Simulation summary

Sc2Hf2ZrPt5 [Cmcm]
functional: DFT-r2SCAN
V/N: 18.7 Å^3/atom

tetragonal VAg4O4Cl [P4/nmm]
functional: DFT-r2SCAN
V/N: 17.7 Å^3/atom

ZrO2 [P-3m1]
functional: HSE06+D3
ΔHf: -3.32 eV atom⁻¹
lab value: ZrO2 (phase not stated): formation enthalpy = -1101 kJ/mol (298 K)

CsPd3S4 [P6/mmm]
functional: DFT-r2SCAN
net magnetization: 0.12 μB per atom